Calculated properties

At the r2SCAN meta-GGA level, P interstitial migration in WSi2 (I4/mmm, #139) (on the way P takes a site of Si and pushes that atom out, at the highest saddle for diffusion in three dimensions, P next to 2 Si and 3 W) shows a lower local-mode energy ħω_⊥ of phosphorus transverse to the path (frozen host) of 57 meV and a higher P vibrational frequency ħω normal to the jump path in a rigid host lattice of 80 meV. According to r2SCAN meta-GGA, a Zn atom (bonded to 4 O; 3.61 Å from the defect) at an O vacancy holding two H (charge 0; as two H on metals; the missing O was bonded to 2 Ga and 1 Zn; nearest metals Ga at 1.8 Å, Ga at 2.4 Å, Zn at 2.6 Å, Ga at 3.0 Å and Ga at 3.6 Å) in amorphous In-Ga-Zn oxide (In:Ga:Zn = 1:4:1) (remark: not checked against measurements; a learned potential made the glass; includes a lasting rearrangement of the glass; with the core hole its sign may differ) has an initial-state Zn 1s core-level shift (CLS) from the mean Zn binding energy in the defect-free film of 0.06 eV and an initial-state chemical shift of the Zn 1s XPS binding energy from the same atom's defect-free value of 0.07 eV. At the HSE06 on r²SCAN geometries level, Si3Ge:Mg (P-4m2, [Mg] = 7.5×10²⁰ cm⁻³, 2.08% of Si sites) (ordered alloy, periodic array of neutral dopants, site beside 2 Si and 2 Ge, at the undoped r2SCAN lattice, site symmetry mm2, no spin-orbit coupling) (remark: not checked against measurements; its carriers are neither clearly free nor bound; the valence band edge is ill-defined) shows a shift on doping of the fourth-lowest level into which the valence band edge splits (minority spin) of 0.470 eV and a spectral weight of the fourth-lowest level into which the valence band edge splits (minority spin) of 31 %. According to PBEsol on r²SCAN+rVV10 geometries, FE Hf0.5Zr0.5O2(111) (Pca2_1) between (111)-oriented rhodium plates with no voltage across them (6 cation planes thick, ordered alloy, fcc Rh strained to fit the film, abrupt single-domain model, polarization counted from cubic fluorite, with 1/2 N added for each outermost cation at its top interface, polarized toward the top interface) (remark: not checked against measurements; includes any change in the interface's reconstruction) has an energy change on adding nitrogen to the stoichiometric interface from N2 at 0 K, no correction applied of -0.33 eV per N added. According to r²SCAN+rVV10, the reaction Si-O + H2 → Si-H + H-O of one molecule with one Si-O bond in a-Hf2Si2O5N2 (at one 1.63 Å bond picked as typical, with the attacked Si bonded to 1 O and 3 N, and the leaving O to 2 Si at an angle of 132° to the bond) (remark: a learned potential made the glass; the highest of 2 saddles; rough, as the saddle's unstable mode wasn't resolved; the attacked bond doesn't fully break; a higher saddle may lie on the way; the search may have missed a lower form) has a ZPE correction to the TS energy (relative to the gas-phase molecule and the empty glass) of 0.25 eV. At the ωB97M-V/SMD//B3LYP-D4 level, the second transition state in the aqueous cleavage of the Si-N bond of SiF2-NH in the ring SiF2NH(SiH2NH)3 (a cluster model of silicon nitride) by HF with H3O⁺ (3 further explicit waters, etchant at 1 mol/L, its parts already together, associative path; at this point: H transfer) shows a Wiberg bond index of the Si–N bond to the leaving group of 0.63, an IAO-derived charge of the silicon center of 1.93 e and a q_IAO(leaving N) of -1.10 e. According to G0W0@ωB97X-D3(BJ)//ωB97X-D3(BJ), gaseous GaBr3 (name: gallium tribromide) has an ionization energy of occupied level 1, counted from the highest, degenerate levels grouped of 11.0 eV. According to r²SCAN+rVV10, the band of the symmetric Si-C stretch of CH3 bonded to Si (mixed with the Si-O stretch of O bonded to C and Si; motion of the slab's own bonds; one mode per cell) at the reacting site after the step O-H* + SiMe3(OMe) → O-SiMe2(OMe)* + CH4 on (101) surface of α-cristobalite SiO2 with 4.9 Q³ silanols/nm² (1.6 nm² cell) (remark: the product may have lower forms) has an average bond length for the stretching mode of 1.845 Å and a longitudinal Cartesian force constant between the bonded atoms of 16.2 eV/Å². According to r²SCAN on r²SCAN+rVV10 geometries, a C atom (bonded to 3 H and N; one of 6 alike) of intact adsorbed SiH(NMe2)3 on clean monoclinic HfO2(-111) surface (coverage 0.76 per nm²) has a Bader effective charge of carbon in the ground state of 0.33 e, a Q_Bader of C (final state, incl. core-hole charge) of -0.79 e, a Bader electrons gained by the adsorbate upon core-hole creation (overestimates the charge transfer) of 0.14 and a max–min spread in initial-state C 1s chemical shifts among like atoms of 0.37 eV. At the HSE06 hybrid DFT level, the Hf-N pair (Hf_Al–N_O) in alpha-Al2O3 (charge -1, spin 1/2, about C1 symmetry, nucleus: O with 3 Al at 1.79 to 1.99 Å and 1 Hf at 2.08 Å, 2.08 Å from the atom with the most spin) shows a ¹⁷O A_iso of 2.48 MHz, a ¹⁷O anisotropic HFCC A_aniso (A∥ = A_iso + 2A_aniso) of -5.75 MHz, an atomic spin population (Voronoi partitioning) of 0.071 electrons and a site-projected net spin of p character (PAW sphere) of 0.013 electrons. At the transition-state theory on r²SCAN+rVV10 with PBEsol's prefactor level, a nickel adatom on tungsten (211) (remark: this method missed its lab check on barriers; the program warned about an electronic state; the slab's magnetism may be an artefact) shows an adatom hop rate per path along the easy diffusion direction at 25 °C of 4800 s⁻¹, an adatom hop rate per path along the easy diffusion direction at 100 °C of 280000 s⁻¹, an adatom hop rate per path along the easy diffusion direction at 250 °C of 3e+07 s⁻¹ and an adatom hop rate per path along the easy diffusion direction at 400 °C of 3.9e+08 s⁻¹. At the r2SCAN meta-GGA level, vacancy-assisted Nb migration in Ti3SiC2 (P6_3/mmc, #194) (on Si's site, paired with a vacancy of Si) (remark: not checked against measurements) shows a solute–vacancy binding enthalpy at 0 K (positive when the pair is bound) of -0.04 eV. At the r²SCAN on HSE06 geometries level, the Be-Be pair (Be_Ga–Be_Ga) in GaN (charge -1, spin 1/2, about Cs symmetry, nucleus: N with 1 Be at 1.83 Å and 3 Ga at 1.93 Å, 2.76 Å from the atom with the most spin) (remark: in a test radical the isotropic part was over 25% off the all-electron value) shows a ¹⁴N isotropic hyperfine coupling constant of 14.1 MHz and a nitrogen-14 anisotropic hyperfine parameter (A∥ − a)/2 of 3.60 MHz. According to r²SCAN+rVV10, a single Mn adatom on free-standing pristine monolayer 1H-WSe2 under 4% biaxial tensile strain (at its deepest site) has an out-of-plane distance from the centre plane of the sheet of 0.01 Å, a net atomic charge of Mn from Bader analysis of 0.60 e, a Hirshfeld magnetic moment of Mn of 2.57 μ_B, a N↑ − N↓ of 3 μ_B, a nearest-neighbor Mn–W distance of 2.36 Å and a nearest-neighbor Mn–Se distance of 2.55 Å. According to r²SCAN+rVV10, a ferroelectric Pca2_1 Hf0.5Zr0.5O2(001) film sandwiched between W(110) electrodes under short-circuit conditions (8 cation planes thick, ordered alloy, bcc W strained to fit the film, abrupt single-domain model, polarization counted from cubic fluorite, with Ti in place of the metal of the electrode's first plane at its top interface, polarized toward the top interface, planes counted from the interface that the polarization points away from) (remark: not checked against measurements) has a local density of states at the Fermi energy in cation plane 1 of 0.14 per eV per cation, a local density of states at the Fermi energy in cation plane 2 of 0.0095 per eV per cation, a local density of states at the Fermi energy in cation plane 3 of 0.00064 per eV per cation, a local density of states at the Fermi energy in cation plane 4 of 0.00020 per eV per cation, a local density of states at the Fermi energy in cation plane 5 of 0.0013 per eV per cation and a local density of states at the Fermi energy in cation plane 6 of 0.019 per eV per cation. According to RPBE, a cluster of 6 Nb atoms on the clean Ta termination of θ-TaN(0001) (lowest form found, unreacted with the surface) (remark: the same calculation in r2SCAN+rVV10 missed its lab check; a larger cell may hold a lower, longer shape) has an energy per atom to break the cluster up completely into isolated adatoms on the surface of 0.52 eV, a binding energy of one atom to the rest of the adsorbed cluster, relative to an isolated adatom (positive if bound) of 0.61 eV, a per-atom energy with the bulk metal as zero of 0.27 eV, a cluster binding energy per atom with respect to atoms in vacuum (> 0 if bound) of 6.12 eV, a fragmentation energy, N → 4 + 2 atoms, both fragments adsorbed of 0.21 eV and a fragmentation energy, N → 3 + 3 atoms, both fragments adsorbed of 0.51 eV. At the r2SCAN meta-GGA level, an O atom (bonded to 3 Ga; 2.51 Å from the defect) at interstitial H (charge -1; as a hydroxyl; nearest metals Ga at 2.5 Å, Zn at 2.6 Å, Ga at 2.7 Å, Zn at 2.8 Å and Ga at 3.0 Å) in gallium zinc oxide (amorphous, 5 Ga per 1 Zn) (remark: not checked against measurements; a learned potential made the glass; metals trap two of the electrons; without the cell's charged background, about 0.2 eV higher per unit of positive charge; with the core hole its sign may differ) shows an initial-state O 1s core-level shift (CLS) from the mean O binding energy in the defect-free film of 0.38 eV and an initial-state chemical shift of the O 1s XPS binding energy from the same atom's defect-free value of 0.45 eV. According to transition-state theory with Eckart tunneling on ωB97M-V//ωB97X-D3(BJ), the gas-phase ligand exchange WH3Cl2 + AlH3 → WH4Cl + AlH2Cl (remark: not checked against measurements; in ωB97M-V at 300 °C it's limited by collisions, so only an upper bound; one step's saddle wasn't found in DFT; part of the path wasn't followed, so the barrier may be higher; overstated, as the saddle lies below the reactants; the pair may be trapped as a complex; strong spin-orbit coupling is left out) has a log₁₀[k_∞(100 °C)/(cm³ molec⁻¹ s⁻¹)] of -9.4, a log₁₀[k_∞(200 °C)/(cm³ molec⁻¹ s⁻¹)] of -9.3, a log₁₀[k_∞(300 °C)/(cm³ molec⁻¹ s⁻¹)] of -9.3 and a log₁₀[k_∞(400 °C)/(cm³ molec⁻¹ s⁻¹)] of -9.2. At the PBEsol on rescaled r²SCAN geometries level, Cl in an interstitial position (Cl_i) in HfN (Fm-3m, #225) (most stable site, Cl takes a site of N and pushes that atom out, Cl next to 4 N and 6 Hf, host N displaced off the lattice sites, Cl taken from Cl2 gas) (remark: not checked against measurements; the small cell strains the interstitial, raising its energy) shows a solution energy E_sol excluding zero-point energy of 7.48 eV and an energy of dissolution (r2SCAN ZPVE included) of 7.53 eV. At the r2SCAN meta-GGA level, a Ga vacancy near the interface of SiO2 on GaN(1-100) (0.6 Å into the GaN from interface 2, at a site bonded to 3 N + 1 O) (remark: one site in one model; includes a wider rearrangement of the stack; the carrier is trapped on other atoms nearby; not converged with the cell's size; the same calculation in HSE06 missed its lab check) shows an E(+3/+1) − E_V, with E_V of GaN of 0.27 eV and an E(+1/0) − E_V, with E_V of GaN of 1.84 eV. According to r2SCAN meta-GGA, an In atom (bonded to 5 O at 2.04 to 2.22 Å) in indium zinc oxide (amorphous, 1 In per 1 Zn) (defect-free, quenched sample 6) (remark: such values missed their lab check, which had only other elements; a learned potential made the glass) has a ¹¹⁵In quadrupolar coupling constant C_Q of -272 MHz and an EFG tensor asymmetry of 0.88. According to r²SCAN ΔSCF on r²SCAN+rVV10 geometries, a C atom (in C2F3O2; bonded to 3 F and C) of reacted CF3COOH (split into C2F3O2 (on Zr) and H (on O)) on clean monoclinic ZrO2(-111) surface (coverage 0.75 per nm²) (remark: not checked against measurements; other products may be lower) has a C 1s binding energy minus that of C bonded to 3 F and C in gaseous CF3COOH of -1.79 eV, an initial-state contribution to the C 1s core-level shift relative to C bonded to 3 F and C in gas-phase CF3COOH of -0.55 eV and a C 1s final-state shift vs. C with 3 F and one C as nearest neighbors in CF3COOH vapor of -1.24 eV. According to optB86b-vdW on r²SCAN geometries, Mo migration by the interstitial mechanism in Ta4N3 (I4/mmm) (vacancy-ordered rock-salt structure) (remark: not checked against measurements; a lower path may be missing) has a migration barrier in all three dimensions of 2.63 eV and a solution energy at the highest saddle point, relative to bulk Mo of 10.63 eV. At the G0W0@ωB97X-D3(BJ)//ωB97X-D3(BJ) level, gaseous AlMe2Et (name: ethyldimethylaluminium) shows an ionization energy of occupied level 1, counted from the highest, degenerate levels grouped of 9.6 eV. At the r²SCAN+rVV10 level, (0001)-oriented wurtzite Al0.67Sc0.33N between short-circuited titanium-terminated TiN(111) electrodes (8 cation planes thick, ordered alloy with zigzag chains of the rarer cation, rock-salt TiN strained to fit the film, abrupt single-domain model, with Hf in place of all the outermost cations at its top interface, polarized toward the top interface, planes counted from the interface that the polarization points away from) (remark: not checked against measurements; the electrode is strained by up to 5.6%) shows a mean Bader charge per cation in cation plane 7 of 2.02 e and a mean Bader charge per cation in cation plane 8 of 1.34 e. According to rev-vdW-DF2, TiF3 adsorbed on Si/Ti-terminated Ti5Si3(0001) (remark: this method missed its lab check; the program warned about an electronic state) has an adsorption energy (negative values indicate binding) of -3.58 eV and a formation energy E_f with respect to solid titanium and gaseous HF and H2 of -6.78 eV. According to HSE06 (partly with r²SCAN force constants) + T-matrix and Boltzmann transport, a vacant In lattice site in ZnInGaO4 (R3m, #160) (ordered model, charge -3, no free-carrier scattering, 1e20 defects/cm³) (remark: the same calculation in r2SCAN missed its lab check on dopants that give free carriers; the defect's scattering is probably a little low; the real, disordered material conducts heat much less well; a lower structure may have been missed; this charge state may not be the stable one) has a mean defect scattering rate of 1.5 THz phonons of 12 ns⁻¹ and a mean defect scattering rate of 2 THz phonons of 30 ns⁻¹. According to PBE0-D3(BJ)//ωB97X-D3(BJ), the gas-phase protolysis WH2Cp2 + (CH3)3CNH2 → WH((CH3)3CNH)Cp2 + H2 (remark: the same calculation in ωB97M-V missed its lab check on activation energies) has an enthalpic barrier at 298 K from infinitely separated reactants along the singlet reaction path of 262.3 kJ/mol. According to r²SCAN on HSE06 geometries, the Al-Ti pair (Al_Hf–Ti_Hf) in ordered Hf0.5Zr0.5O2 (Pc, #7) (polar orthorhombic phase, Hf and Zr in alternate (001) planes, charge 0, spin 1/2, about C1 symmetry) (remark: a lower, rearranged state exists) has a net unpaired spin on all aluminum atoms combined of -0.01 electrons, a net unpaired spin on all hafnium atoms combined of 0.00 electrons, a net unpaired spin on all oxygen atoms combined of 1.03 electrons, a net unpaired spin on all titanium atoms combined of -0.01 electrons and a net unpaired spin on all zirconium atoms combined of -0.01 electrons. At the ωB97M-V/SMD//B3LYP-D4 level, the NH3-promoted aqueous hydrolysis of the B–O bond in the borosilicate glass model cluster B(OH)F–OSi(OH)3 (3 further explicit waters, etchant at 1 mol/L, associative path) (remark: this method missed its lab check; the change with temperature is unreliable) shows an activation free energy at 80 °C (largest rise from the reactants or any earlier minimum) of 53.7 kJ/mol and a log10 of the per-bond transition state theory rate in s⁻¹ at 80 °C in 1 M etchant of 4.9. At the HISS level, an O vacancy with added H and OH near the interface of Si4O5N2 on Si(001) (0.3 Å into the amorphous Si4O5N2 from interface 1) (remark: one site in one model; a lower structure may be missing; its depth differs with its charge; not checked against measurements) shows an energy of the passivation reaction with H2 and O2 molecules as atom reservoirs, Fermi level at the mid-gap of Si, exothermic < 0 of -4.49 eV and a passivation reaction energy (negative if exothermic) from H2O (Fermi level at mid-gap of Si) of -1.73 eV. At the binary-encounter-Bethe (BEB) theory on G0W0 levels//ωB97X-D3(BJ) level, gaseous SnCl4(PH3) (name: tetrachloro(phosphine)tin) (remark: this method missed its lab check) shows a maximum total ionisation cross section by electron impact of 22.1 Å².